DFT results

[HSE06] C in Fd-3m, Nb on C's site, charge -1, spin 1, about Td symmetry, nucleus: C with 4 C at 1.54 Å, 4.36 Å from the atom with the most spin, mean of 12 alike: A(¹³C) principal value (smallest in magnitude) = 1.27 MHz, A(¹³C) principal value (second largest in magnitude) = 1.30 MHz, principal ¹³C hyperfine coupling constant of largest magnitude = 2.04 MHz, part of the ¹³C hyperfine constant a_iso due to core-electron spin polarization = -0.06 MHz
[HSE06] 4H-SiC in P6_3mc, Rh_{Si} defect, 4H polytype, charge 0, spin 1/2, on the hexagonal site of Si, about Cs symmetry, nucleus: C with 3 Si at 1.84 to 1.85 Å and 1 Rh at 2.06 Å, 2.06 Å from the atom with the most spin: A(¹³C) principal value (smallest in magnitude) = 30.9 MHz, A(¹³C) principal value (second largest in magnitude) = 30.9 MHz, principal ¹³C hyperfine coupling constant of largest magnitude = 82.2 MHz, part of the ¹³C hyperfine constant a_iso due to core-electron spin polarization = -18.6 MHz